Simulation summary

crystal; space group; theory; remark; electron effective mass m* [m₀]
In₃Al₃P₂As₄; No. 156; DFT (r2SCAN); -; 0.09
Al5As4Sb; I-4m2; DFT (PBEsol); -; 0.34
InGa₂Al₃P₆; No. 156; r²SCAN+D3(BJ)-ATM; doubtful; 0.21
Mg2Cd3HgS6; P3m1; mBEEF; -; 0.21
Cs₂Na₃LiAs₂; No. 6; DFT-LDA; -; 0.11
TaNb₂S₆H₃; No. 8; DFT-LDA; doubtful; 0.63
Cs3BS2O; Pm; r²SCAN+D3(BJ); -; 0.74
HfSiGe2O8; Pmmm; DFT (PBEsol); -; 0.34
MgCd4Te5; I-4; DFT (r2SCAN); -; 0.12
BaMg₃C₄N₈; No. 166; DFT (PBEsol); -; 0.55
kesterite Cu₂CdGeS₄; -; MS0; -; 0.14
Mg4CdO5; C2/m; SG4; -; 0.30
MoCdInF₆; No. 149; DFT (r2SCAN); -; 0.67
LiHfPdGa; F-43m; DFT (r2SCAN); -; 1.08
P2Se5; Fdd2; DFT (r2SCAN); doubtful; 1.10
Hg₃NCl₃; No. 6; SOGGA; doubtful; 0.20
SnHf2SiO8; P2/m; vdW-DF3-opt2; -; 0.44
ordered Cd₀.₂₅Zn₀.₇₅O; No. 215; DFT (PBEsol); doubtful: the gap is so narrow that the bands may be inverted; 0.06
Mg2Zn3S2SeTe2; Cm; DFT (r2SCAN); -; 0.19
Ba₂AuP; No. 225; DFT (PBEsol); -; 0.13
BAl4As5; I-4; revTPSS; -; 0.31
ordered Mg₀.₅Hg₀.₅F₂; No. 123; AK13; -; 0.68
CaInAlCl₅F; No. 1; DFT-LDA; -; 0.87
Ba₂SrIn₃Sn₃H₃; No. 146; mBEEF; -; 0.03